{"compound": "Sr₃Al₂Si₂", "space_group": "Immm, orthorhombic", "system": "(001) slab", "method": "r²SCAN", "remark": "on (001), next to Si and Sr", "barrier to splitting gaseous H2 in r2SCAN [eV]": 0.185, "energy of H2's fragments side by side in r2SCAN [eV]": -0.18, "transition-state energy for splitting H2 in r2SCAN [eV]": 0.18}
{"compound": "Mg₄In", "space_group": "I4/m, tetragonal", "system": "(121) slab", "method": "r²SCAN", "remark": "on (121), next to Mg", "barrier to splitting gaseous H2 in r2SCAN [eV]": 0.882, "energy of H2's fragments side by side in r2SCAN [eV]": -0.36, "transition-state energy for splitting H2 in r2SCAN [eV]": 0.88}
{"compound": "Ti₄Fe₂As₃", "space_group": "Amm2, orthorhombic", "system": "(131) slab", "method": "r²SCAN", "remark": "on the FeAs side of (131), with the saddle 0.33 eV below the gas", "barrier to splitting gaseous H2 in r2SCAN [eV]": 0}
{"compound": "Cu₂HgSnSe₃S", "space_group": "Cm, monoclinic", "system": "(001) slab", "method": "r²SCAN", "remark": "on the first side of (001), next to Cu and S", "barrier to splitting gaseous H2 in r2SCAN [eV]": 1.519, "energy of H2's fragments side by side in r2SCAN [eV]": 1.41, "transition-state energy for splitting H2 in r2SCAN [eV]": 1.52}
{"compound": "MgHfO3", "space_group": "R-3", "system": "(01-12) surface", "method": "r²SCAN", "remark": "on (01−12), next to Hf and O", "barrier to splitting gaseous H2 in r2SCAN [eV]": 0.217, "barrier to splitting adsorbed H2 in r2SCAN [eV]": 0.43, "transition-state energy for splitting H2 in r2SCAN [eV]": 0.22, "energy of H2's fragments side by side in r2SCAN [eV]": -0.08}
{"compound": "LaNi3Ge2", "space_group": "P63/mmc", "system": "(0001) surface", "method": "r²SCAN", "remark": "on the La side of (0001), nearest to La", "barrier to splitting gaseous H2 in r2SCAN [eV]": 0.09, "transition-state energy for splitting H2 in r2SCAN [eV]": 0.09}
{"compound": "RhSn₃", "space_group": "Cmce, orthorhombic", "system": "(100) slab", "method": "r²SCAN", "remark": "on (100), next to Sn", "barrier to splitting gaseous H2 in r2SCAN [eV]": 0.763, "energy of H2's fragments side by side in r2SCAN [eV]": 0.31, "transition-state energy for splitting H2 in r2SCAN [eV]": 0.76}
{"compound": "PbLaO", "space_group": "P4/nmm, tetragonal", "system": "(102) slab", "method": "r²SCAN", "remark": "on (102), next to La and Pb", "barrier to splitting gaseous H2 in r2SCAN [eV]": 0.594, "energy of H2's fragments side by side in r2SCAN [eV]": 0.36, "transition-state energy for splitting H2 in r2SCAN [eV]": 0.59}
{"compound": "indium antimonide-I", "system": "(110) slab", "method": "r²SCAN", "remark": "on (110), next to In and Sb", "barrier to splitting gaseous H2 in r2SCAN [eV]": 1.197, "transition-state energy for splitting H2 in r2SCAN [eV]": 1.20, "energy of H2's fragments side by side in r2SCAN [eV]": 0.40}
{"compound": "Nb₃W₅", "space_group": "R3m, rhombohedral", "system": "(112̄0) slab", "method": "the study of a molecule's splitting in DFT (r²SCAN, on a path from the gas that only a learned potential relaxed)", "remark": "on (11−20)", "barrier to splitting gaseous H2 in r2SCAN [eV]": 0}
{"compound": "Ba3Ag4Au4", "space_group": "Immm", "system": "(110) surface", "method": "r²SCAN", "remark": "on (110), next to Au and Ba", "barrier to splitting gaseous H2 in r2SCAN [eV]": 0.586, "barrier to splitting adsorbed H2 in r2SCAN [eV]": 0.66, "transition-state energy for splitting H2 in r2SCAN [eV]": 0.59, "energy of H2's fragments side by side in r2SCAN [eV]": 0.07}
{"compound": "SrMg₉Cu₃", "space_group": "C2/m, monoclinic", "system": "(010) slab", "method": "r²SCAN", "remark": "on the SrMgCu side of (010), next to Cu", "barrier to splitting gaseous H2 in r2SCAN [eV]": 0.255, "transition-state energy for splitting H2 in r2SCAN [eV]": 0.26}